Simulation summary

Compound & Space group & Case & Functional & Remark & E_surf [J/m^2] \\
\hline
(110) Zr2VN2 surface & C2/m & thickness t = 12.3 Å & r2SCAN+SOC & doubtful: it includes the strain energy of another functional's geometry & 2.74 \\
GaAl4P2As3 & R3m & (11-20) surface, 4.0 Å film & HSE06 & - & 0.66 \\
(111) TmPt3 surface & Pm-3m & thickness t = 4.7 Å & SevenNet-l3i5 (machine-learned potential) & - & 1.39 \\
(010) Sc5Se4S surface & Immm & thickness t = 8.0 Å & r²SCAN & - & 0.48 \\
(100) Nb6MoCr surface & I4/mmm & thickness t = 6.8 Å & SevenNet-0 (machine-learned potential) & - & 2.44 \\
(001) Sc4CSn2 surface & I4/mmm & thickness t = 22.2 Å & MS0 & doubtful: it includes the strain energy of another functional's geometry & 0.70 \\
(010) Sc3Co2Si4 surface & C2/m & thickness t = 5.8 Å & GGA-PBEsol & - & 2.08 \\
(100) CoPtNi2 surface & I4/mmm & thickness t = 9.0 Å & PET-OMat-S (machine-learned potential) & - & 2.23 \\
(100) orthorhombic SrCuO2 surface & - & thickness t = 5.4 Å & r²SCAN & - & 1.18 \\
(100) MgZn2Al2 surface & I4/mmm & thickness t = 7.7 Å & HSEsol & doubtful: it includes the strain energy of another functional's geometry & 1.14 \\
(100) Pd2Al surface & Pnma & thickness t = 10.8 Å & HISS+SOC & doubtful: it includes the strain energy of another functional's geometry & 1.69 \\
Ti6Ta2Mo & P-3 & (11-20) surface, 3.9 Å film & GGA-PBEsol & - & 2.16 \\
FeCo2Ga & Fm-3m & (110) surface, 8.0 Å film & MACE-MPA-0 (machine-learned potential) & - & 2.03 \\
(100) Pd7InGe2 surface & I4/mmm & thickness t = 8.0 Å & mBEEF & doubtful: it includes the strain energy of another functional's geometry & 1.22 \\
(100) Pt2Ni5 surface & C2/m & thickness t = 7.9 Å & r²SCAN & - & 2.42 \\
V2Ni3 & Cmcm & (100) surface, 12.6 Å film & MEAM (force field) & - & 2.37 \\
(11-20) RbErO2 surface & R-3m & thickness t = 6.9 Å & GGA-PBEsol & - & 0.90 \\
BaPt2Al2 & P4/nmm & (100) surface, 8.9 Å film & r²SCAN & - & 0.86 \\
(11-20) ScHfN surface & P3m1 & thickness t = 8.0 Å & PET-MAD-S 1.6 (machine-learned potential) & - & 2.00 \\
Cd2HgTe3 & Pmn21 & (100) surface, 9.2 Å film & HSE06 & - & 0.19 \\
(010) KNaC2 surface & Pnma & thickness t = 10.9 Å & LDA & doubtful: it includes the strain energy of another functional's geometry & 0.48 \\
Al8Si & I4/mmm & (101) surface, 3.6 Å film & r2SCAN+rVV10 & - & 1.27 \\
Ba2MgO3 & C2/c & (001) surface, 12.5 Å film & MACE-MPA-0 (machine-learned potential) & - & 0.68 \\
(001) LaYGe3 surface & Cmcm & thickness t = 8.0 Å & r²SCAN & - & 0.91 \\